[MACE-MPA-0 (machine-learned potential)] RuCo2NiIrAl5 [Amm2]: shear modulus (Hill average) = 104.8 GPa, Young's modulus (Hill average) = 267.6 GPa, Poisson's ratio (Hill average) = 0.277, longitudinal speed of sound in a polycrystal = 6.530 km/s, transverse speed of sound in a polycrystal = 3.627 km/s, elastic Debye temperature = 516.8 K